Calculations on LaYV2O8 (space group I-4m2) with r²SCAN (remark: without LO-TO splitting) yield a highest Γ-point phonon frequency of 907 cm⁻¹.

With r2SCAN+D3(BJ), we obtain for AsTeCl (space group P63mc) a reciprocal of the direction-averaged inverse hole effective mass of 0.744 m₀.

Calculations on orthorhombic F (space group Cmce, orthorhombic) (at 3 GPa) with DD-r2SCANH yield a calculated energy band gap of 11.80 eV.

Calculations on orthorhombic Li2CaGeSe2S2 (space group Fmm2, orthorhombic) with r²SCAN yield an effective mass of electrons of 0.43 m₀.

With M06-SX, we obtain for AgCuCdGeS4 (space group I-4) an effective mass of electrons of 0.17 m₀.

With r²SCAN, we obtain for tetragonal NbAsP (space group P4/nmm, tetragonal) an e-ph resistivity at 300 K (I ∥ ab) of 39.33 μΩ cm, a ρ_ph(300 K) along c of 76.85 μΩ cm, an electron-phonon mass enhancement parameter λ of 0.845 and a 300 K electron mean free path of 3.091 nm.

Calculations on tetragonal CaMg2Pt2 (space group I4/mmm, tetragonal) with GGA-PBEsol yield a room-temperature resistivity of 8.4 μΩ cm.

With AM05, we obtain for rhombohedral Cd4SSe2Te (space group R3m, rhombohedral) an average volume per atom of 29.1 Å3/atom.

With HSE06, we obtain for Ba3Sn2O7 (space group Cmmm) (+1% biaxial strain in the (001) plane) a calculated direct gap E_g,dir of 3.502 eV.

With HSE06, we obtain for monoclinic Li2ThGeSe4 (space group P2/m, monoclinic) an average bond length from Se to its 6 closest atoms of 2.865 Å.

Calculations on Mg2SiO4 (space group Fd-3m) (-1.5% uniaxial strain along [111]) with GAM yield a calculated energy band gap of 4.98 eV. Experiment gives unstrained Mg2SiO4 (forsterite, Pnma) an optical gap of 7.5 eV (single crystal, onset of absorption, possibly excitonic, band gap may be higher, optical transmission).

With PET-OMAD-S (machine-learned potential), we obtain for tetragonal Ca4GeSe5 (space group I4, tetragonal) a Voigt–Reuss–Hill shear modulus of 30.86 GPa, a Young's modulus (Voigt–Reuss–Hill average) of 76.13 GPa, a second-order elastic constant C11 of 107.0 GPa, a second-order elastic constant C12 of 24.55 GPa, a second-order elastic constant C13 of 14.20 GPa and a second-order elastic constant C33 of 108.6 GPa.

With GGA-PBEsol, we obtain for TaTiN (space group P31m) an average volume per atom of 12.5 Å3/atom.

With r2SCAN+SOC, we obtain for hexagonal YCu2Al3 (space group P6/mmm, hexagonal) a formation energy from the elements of -0.49 eV per atom.

Calculations on tetragonal LaCuP (space group I41md, tetragonal) (on the lattice of LaRhP) with GGA-PBEsol yield an electronic density of states near the Fermi level (within about 0.2 eV) of 0.657 states/eV per atom, a Drude plasma energy ħω_p averaged over directions of 2.885 eV, an ω_p (basal plane) of 3.036 eV, an ω_p ∥ c of 2.555 eV, a bulk resistivity × MFP, directional mean of 19.53 10⁻¹⁶ Ω m² and a bulk resistivity × MFP, basal plane of 18.22 10⁻¹⁶ Ω m².

With GGA-PBEsol, we obtain for trigonal TaMoSiC3 (space group P3m1, trigonal) (remark: without LO-TO splitting) a highest Γ-point phonon frequency of 731 cm⁻¹.

Calculations on cubic NaTaF6 (space group Fm-3m, cubic) with GGA-PBEsol yield a Voigt–Reuss–Hill shear modulus of 10.01 GPa, a Young's modulus (Voigt–Reuss–Hill average) of 26.38 GPa, a second-order elastic constant C11 of 60.57 GPa, a second-order elastic constant C12 of 5.95 GPa and a second-order elastic constant C44 of 4.31 GPa.

With HSE06, we obtain for cubic Ni2In (space group Fd-3m, cubic) (remark: doubtful: it includes the strain energy of another functional's geometry) a formation energy from the elements of 0.02 eV per atom.

With r²SCAN, we obtain for brownmillerite Sr2In2O5 (space group Ima2, orthorhombic) (+1.2% biaxial strain in the (100) plane) (remark: without LO-TO splitting) a highest Γ-point phonon frequency of 660 cm⁻¹.

With r²SCAN, we obtain for triclinic NaAlSnTe3Se (space group P1, triclinic) an ε_s of 8.9.

Calculations on trigonal Cd2Zn2STe3 (space group P3m1, trigonal) with GGA-PBEsol yield a second-order elastic constant C44 of 14.25 GPa, a Poisson's ratio from the Hill-averaged bulk and shear moduli of 0.348, an isotropic aggregate V_P of 3.489 km s⁻¹, a transverse sound velocity v_t of the polycrystalline aggregate of 1.683 km s⁻¹ and a Debye characteristic temperature from elastic data of 184.0 K.

With r²SCAN, we obtain for monoclinic Rb2HOBr (space group P21/m, monoclinic) an average volume per atom of 26.4 Å3/atom.

Calculations on cubic ZrNb (space group Fd-3m, cubic) with AM05 yield an electronic density of states near the Fermi level (within about 0.2 eV) of 1.694 states/eV per atom and a ⟨v_F⟩ of 4.215 10⁵ m/s.

With GGA-PBEsol, we obtain for tetragonal ScRhPt2 (space group P4/mmm, tetragonal) (remark: without LO-TO splitting) a highest Γ-point phonon frequency of 247 cm⁻¹.

With HISS, we obtain for orthorhombic PtPd (space group Pmmn, orthorhombic) an electronic density of states near the Fermi level (within about 0.2 eV) of 1.140 states/eV per atom and a ⟨v_F⟩ of 3.660 10⁵ m/s.

With PET-OMAD-S (machine-learned potential), we obtain for hexagonal CuYSn (space group P63mc, hexagonal) an average volume per atom of 20.8 Å3/atom.

Calculations on rhombohedral Ga3Al2P2Bi3 (space group R3m, rhombohedral) with LDA (remark: doubtful: it includes the strain energy of another functional's geometry) yield a formation energy from the elements of -0.08 eV per atom.

Calculations on CaMgGe (space group P4/nmm) with GGA-PBEsol (remark: without LO-TO splitting) yield a highest Γ-point phonon frequency of 285 cm⁻¹.

With PET-MAD-S 1.6+D3(BJ) (machine-learned potential), we obtain for monoclinic Ba2SrCaSe4 (space group P2/m, monoclinic) (remark: without LO-TO splitting) a highest Γ-point phonon frequency of 197 cm⁻¹.

With rVV10, we obtain for orthorhombic InSbS3 (space group Cmc21, orthorhombic) (+1.2% uniaxial strain along [010]) an average volume per atom of 25.0 Å3/atom.

With optB88-vdW, we obtain for monoclinic LaHgHfBi3 (space group P21/m, monoclinic) an average volume per atom of 30.4 Å3/atom.

Calculations on monoclinic CsCdAs (space group C2/m, monoclinic) (on the lattice of CsZnAs) with r²SCAN yield a lowest optical phonon frequency at Γ (imaginary shown as negative) of 35.49 cm⁻¹.